First-principles data

Calculations on an In dopant on a Si site in ordered MgGe₀.₅Si₀.₅N₂ [Pmn2₁, #31] (site fraction 1/4) with BEEF-vdW yield a net spin moment of the cell of 0.999 μB and a largest spin moment on one atom of 0.143 μB.
With optB88-vdW, we obtain for the (0001) face of Ir₃Cu₂ [R3̄m, #166] (10.7 Å thick film) a work function of 6.07 eV.
Calculations on a Bi dopant on a Te site (site 2 of 3) in Mg₃Cd₂ZnTe₆ [P4̄m2, #115] (site fraction 1/24) with HSE06 yield a calculated gap between filled and empty levels of 0.000 eV.
Calculations on the (010) face of ordered SnS₀.₅Te₀.₅ [Pmc2₁, #26] (4.6 Å thick film) with HISS (remark: doubtful: the cells may differ in a second way, such as a distortion that only some of them made, so their differences needn't come from the stated change) yield a calculated band gap of 2.01 eV.
Calculations on the (11-20) surface of InGa4NAs4 [R3m] (3.9 Å film) with r2SCAN+D3(BJ) yield an electron affinity of 3.43 eV.
Calculations on a neutral Ni vacancy defect in AgCuNiSn [R3̄m, #166] (32-atom cell, chemical potentials of the pure elements) with r2SCAN yield a formation energy of -0.11 eV.
Calculations on the (110) face of CdO [I4/m, #87] (12.8 Å thick film) with HISS (remark: doubtful: it includes the strain energy of another functional's geometry) yield a surface energy of 0.46 J/m². As measured, CdO (Fm-3m) has a mean surface energy of 0.5 J/m² (rough surface enthalpy from heat of dissolution of powder, heat of solution calorimetry).
Calculations on the (101̄0) face of hexagonal Laves phase SmOs₂ (13.7 Å thick film) with PBEsol yield a surface energy of 1.95 J/m².